Ti4Ta3 [I4/mmm, no. 139] / HSE06 (remark: doubtful: it relaxed to a cell whose proportions differ from the given one's by over 8%) / heat of formation 0.16 eV per atom
GdKSSe [R3m, no. 160] / PBEsol / heat of formation -1.84 eV per atom
Be3HgS3Te [P3m1, no. 156] / PET-MAD-S 1.6+D3(BJ) (machine-learned potential) / heat of formation -0.68 eV per atom
Cs3GeSb3 [Cm, no. 8] / GAM (remark: doubtful: it includes the strain energy of another functional's geometry) / heat of formation -0.25 eV per atom
PtNi3Nb4Si8 [I-42m, no. 121] / PET-OMat-S (machine-learned potential) / heat of formation -0.55 eV per atom
Ni4CoMn [Pmmm, no. 47] / PBEsol / heat of formation 0.00 eV per atom
double perovskite WCoBa2O6 / PBEsol / heat of formation -2.42 eV per atom
Sn4TaS6Se4 [P3m1, no. 156] / HSE06 (remark: doubtful: it includes the strain energy of another functional's geometry) / heat of formation -0.48 eV per atom
Cr2MoC [Cmcm, no. 63] / rSCAN (remark: doubtful: it includes the strain energy of another functional's geometry) / heat of formation 0.05 eV per atom
IrNb2Ge2 [P4/mbm, no. 127] / MACE-MPA-0 (machine-learned potential) / heat of formation -0.33 eV per atom
tungsten(VI) oxide [P4/nmm, no. 129] / GAM / heat of formation -1.74 eV per atom; vs experimental value: WO3 (P21/c): formation enthalpy -201.45 kcal/mol (298 K, yellow form)
AlIn2P3 [Cmcm, no. 63] / MACE-MPA-0 (machine-learned potential) / heat of formation -0.07 eV per atom
Ta4ZrTe10 [R3m] / rVV10 / heat of formation -0.33 eV per atom
Ga4NP2As [P3m1] / PBEsol+D3 (remark: doubtful: it includes the strain energy of another functional's geometry) / heat of formation -0.21 eV per atom
Sr3Ga3Ge2TaO14 [P321, no. 150] / PBEsol / heat of formation -2.43 eV per atom
Ru3MoTi4 [P4/mmm, no. 123] / LDA (remark: doubtful: it includes the strain energy of another functional's geometry) / heat of formation -0.56 eV per atom
NiIr5Ge4 [Pm, no. 6] / r2SCAN (remark: doubtful: it includes the strain energy of another functional's geometry) / heat of formation -0.06 eV per atom
Zr2WMoS8 [P3m1, no. 156] / r2SCAN+D3(BJ) / heat of formation -1.25 eV per atom
ZnCdSSe [R3m, no. 160] / PBEsol / heat of formation -0.65 eV per atom
Sn3SSeTe [C2/m, no. 12], C2 ordered phase, 57% dissimilar pairs / PBEsol (remark: doubtful: it relaxed to a cell whose proportions differ from the given one's by over 8%) / heat of formation -0.38 eV per atom
rock-salt InP [Fm-3m] / PET-OMAD-S (machine-learned potential) / heat of formation -0.02 eV per atom; vs experimental value: InP (F-43m): formation enthalpy -88.7 kJ/mol (298 K)
Hf5C4O [Immm, no. 71] / OFR2 / heat of formation -1.50 eV per atom
Ga2CuPt4La [R-3m, no. 166] / PET-OMat-S (machine-learned potential) / heat of formation -0.72 eV per atom
bismuth tantalate [Pnna, no. 52] / r2SCAN (remark: doubtful: it includes the strain energy of another functional's geometry) / heat of formation -2.45 eV per atom